Calculated properties

amorphous SiO2 with 4.1 OH per nm², reaction O-H* + MoO2Cl2 → O-MoO2Cl* + HCl at a full inhibitor layer of (dimethylamino)trimethylsilane (bound by SiMe3(NMe2) + H* → SiC3H9* + C2H7N; 2.8 per nm²), 1.45 nm² cell; r²SCAN+rVV10 (remark: one patch of a glass that a learned potential made; the slab has a lower form); reacting H-Cl distance at the transition state: 1.49 Å; reacting Mo-O distance at the transition state: 2.00 Å; reacting O-H distance at the transition state: 1.25 Å; reacting Mo-Cl distance at the transition state: 2.91 Å